| Crystal | Space group | Theory | Formation energy from the elements [eV atom⁻¹] | experimental value |
|---|---|---|---|---|
| Co2GeAs3 | #4 | r²SCAN | -0.2 | - |
| Ca2Ge3O8 | #12 | HSE | -2.2 | - |
| CsIr2Sb2 | #139 | r²SCAN+rVV10 | -0.4 | - |
| ordered Mg0.75Cd0.25S | #215 | r²SCAN | -1.4 | - |
| LiMg2InTe4 | #121 | r²SCAN+rVV10 | -0.9 | - |
| Ti7In2B12 | #187 | GGA-PBEsol | -1.0 | - |
| Eu4As2O | I4/mmm | r²SCAN+rVV10 | -1.9 | - |
| RuAu2Al2 | #139 | r²SCAN | -0.6 | - |
| InN | #136 | r²SCAN+rVV10 | -0.1 | InN (wurtzite, P63mc): formation enthalpy -21 kJ/mol (298 K) |
| Sc2S3 | #11 | r²SCAN+rVV10 | -2.1 | Sc2S3 (Fddd): formation enthalpy -1171.5 kJ/mol, or -2.4284 eV/atom (298 K) |
| LaPd3Al2 | #191 | r²SCAN | -0.9 | - |
| LiLa2S3 | #164 | r²SCAN | -2.2 | - |
| WO3 | #164 | r²SCAN | -2.3 | WO3 (yellow, P21/c): formation enthalpy -200.8 kcal/mol (298 K) |
| SrTeO3 | #11 | r²SCAN+rVV10 | -2.1 | - |
| Ni2GeMoRe2O14 | #163 | r²SCAN+U+rVV10 | -1.7 | - |
| Re3Al2Si4 | #69 | r²SCAN | -0.4 | - |
| chalcopyrite ZnSiAs2 | - | r²SCAN | -0.3 | formation enthalpy -92.9 kJ/mol, or -0.241 eV/atom |
| 10H-SiC | #156 | r²SCAN | -0.3 | SiC (3C, F-43m): formation enthalpy -62.7 kJ/mol (298 K) |
| Hf3CoPt2Sn3 | #44 | r²SCAN | -0.8 | - |
| LiMg2Cd2AlTe6 | #5 | HSE06+D3 | -0.7 | - |
| Ni9Si | #65 | r²SCAN | -0.2 | - |
| TaWC | P4/nmm | r²SCAN | -0.4 | - |
| Ba4CoTa2NbO12 | #166 | r²SCAN | -3.1 | - |
| Ti4Re2OsPd | #123 | r²SCAN | -0.6 | - |